Calculated properties

According to r2SCAN, DyMo6Se8 [R-3] has a formation enthalpy of -0.84 eV per atom.
According to r2SCAN, yttrium iridium zinc silicide (Y2Ir4ZnSi3) [P-4m2] has a formation enthalpy of -1.03 eV per atom.
At the r2SCAN level, sodium strontium tin oxide (Na2SrSn3O8) [R3m] shows a formation enthalpy of -2.03 eV per atom.
At the r2SCAN level, BaGe2O2N2 [Pbcn] shows a formation enthalpy of -1.44 eV per atom.